Simulation summary

With DFT-PBEsol, we obtain for HfPbGe2O8 (Pmmm) a harmonic average of the effective mass of holes over crystal directions of 1.584 mₑ, a G$_H$ of 91.52 GPa, an E$_{Hill}$ of 238.3 GPa, a Poisson's ratio from the Hill-averaged bulk and shear moduli of 0.302 and a polycrystalline longitudinal elastic wave velocity v$_l$ of 6.332 km/s.